First-principles data

A (0 0 1) slab of karrooite (MgTi2O5) in Cmcm, orthorhombic (5.1 Å film) was studied in GGA-PBEsol (remark: doubtful: it includes the strain energy of another functional's geometry), where its specific surface energy equals 1.36 J/m^2.
monoclinic Bi4Se3SCl4 in Pm, monoclinic was studied in HSE06@PBE, where its calculated band gap equals 2.36 eV.
Within GGA-PBEsol, trigonal InAl2P2As in P3m1, trigonal is found to have a calculated max. energy gap near EF of 1.282 eV and a calculated energy gap between occupied and unoccupied states of 1.282 eV.
Within rVV10, GeBi2Te4 in R-3m is found to have a cell parameter a of 4.431 angstrom and a cell parameter along the c axis of 41.90 angstrom. As measured, it has a = 4.318, c = 41.259 Å (trigonal, XRD).
Silver substituting for magnesium (site 2 of 2) in tetragonal ordered Mg0.6Zn0.4S in I4/mmm, tetragonal (16.7% Ag) was studied in PBE+D3(BJ)-ATM, where its calculated energy gap between occupied and unoccupied states equals 0.000 eV.
Within GGA-PBE, Ta2WMo3 in Amm2 is found to have a D(E) averaged from about 0.2 eV below to about 0.2 eV above EF of 0.515 states/eV per atom.
Within GGA-PBE, a (1 0 0) slab of tetragonal IrCuAl4 in I422, tetragonal (9.1 Å film) is found to have a D(E) averaged from about 0.2 eV below to about 0.2 eV above EF of 0.385 states/eV per atom.
Within LDA, Bi substituting for Mo (site 1 of 4) in Mo4S5Se3 in P3m1 (1 in 12) (remark: doubtful: it includes the strain energy of another functional's geometry) is found to have a substitution energy of 5.63 eV.
Within PBE+D3(BJ), the neutral sulfur vacancy (site 4 of 5) in trigonal ordered MoS1.25Te0.75 in P3m1, trigonal (36-atom cell, from the pure elements) is found to have a defect formation enthalpy ΔHf of 3.61 eV.
Within GGA-PBEsol, neutral antisite ruthenium on the antimony sublattice in marcasite-type RuSb2 (24-atom cell, Sb-rich) is found to have a defect formation enthalpy ΔHf of 4.37 eV.
Within GGA-PBEsol, monoclinic YSc4AlInN7 in Cm, monoclinic is found to have a mean interatomic distance between indium and its 6 nearest neighbouring atoms of 2.316 angstrom and a mean interatomic distance between aluminum and its 6 nearest neighbouring atoms of 2.169 angstrom.
In2AlPAs2 in Cm was studied in PBE0@PBE, where its calculated band gap equals 2.10 eV.
Within LDA, a (0 1 0) slab of orthorhombic NbWMo in Fmm2, orthorhombic (6.7 Å film) is found to have a specific surface energy of 3.26 J/m^2.
Silicon on a lattice site in α-Mg (6.25% Si) was studied in GGA-PBE, where its D(E) averaged from about 0.4 eV below to about 0.4 eV above EF equals 0.393 states/eV per atom.
Within PET-OMat-S (machine-learned potential), trigonal IrCo2Ni in P3m1, trigonal is found to have a formation energy from the elements of 0.05 eV per atom.
Within GGA-PBE, the (100) surface of GaSb in I-4m2 (13.9 Å film) is found to have an average nearest-neighbour interatomic distance of 2.844 angstrom, a geometric slab thickness excluding atomic radii of 11.32 angstrom and a shortest interatomic distance of 2.793 angstrom.
Within GGA-PBE, a (1 0 0) slab of orthorhombic PtNiSi2 in Pmn2_1, orthorhombic (3.5 Å film) is found to have an electron work function of 4.58 eV.
Bismuth substituting for germanium in orthorhombic ordered Sn0.25Ge0.25Si0.5O2 in Cmmm, orthorhombic (1 in 4) was studied in SevenNet-l3i5+D3(BJ) (machine-learned potential), where its substitution energy equals 4.12 eV.
A (1 1 0) slab of rock salt SnTe (11.3 Å film) was studied in r²SCAN, where its electron work function equals 4.40 eV. Experimentally, SnTe (cubic, Fm-3m) has a work function of 5.4 eV (298 K).
Within PBE+D3(BJ), P substituting for Se (site 7 of 7) in W2Mo2SSe7 in Cm (1 in 14) is found to have a substitution energy of 1.18 eV.
Within GGA-PBE, a (11-20) slab of rhombohedral ZnSiP2 in R3m, rhombohedral (7.5 Å film) (remark: doubtful: it includes the strain energy of another functional's geometry) is found to have a specific surface energy of 0.52 J/m^2.
trigonal TiSiC2 in P3m1, trigonal was studied in PET-MAD-S 1.6 (machine-learned potential), where its mean atomic volume equals 11.7 A^3/atom.
Chlorine substituting for oxygen (site 3 of 3) in orthorhombic TiV3O8 in Cmmm, orthorhombic (1 in 16) was studied in r²SCAN (remark: doubtful), where its substitution energy equals 2.01 eV.
The (010) surface of HfTiO4 in P21212 (10.1 Å film) was studied in LDA, where its electron affinity equals 4.25 eV.